Formula & Space group & Case & Theory & Principal ¹³C hyperfine coupling constant of smallest magnitude [MHz] & Principal ¹³C hyperfine coupling constant of intermediate magnitude [MHz] & Largest-magnitude principal value of the ¹³C hyperfine tensor [MHz] & Core polarisation term of the ¹³C isotropic HFCC [MHz] \\
\hline
carbon & Fd-3m & As-Mg pair (As_{C}–Mg_{C}), charge 0, spin 1/2, about C3v symmetry, nucleus: C with 4 C at 1.53 to 1.54 Å, 6.1 Å from the atom with the most spin, mean of 3 alike & HSE06 & 6.05 & 6.13 & 8.34 & -0.61 \\
3C-carborundum & - & substitutional Mn on the Si site, 3C polytype, charge -1, spin 2, about Cs symmetry, nucleus: C with 3 Si at 1.83 to 1.86 Å and 1 Mn at 2.01 Å, 2.01 Å from the atom with the most spin & HSE06 & -9.48 & -10.5 & -14.9 & 2.38 \\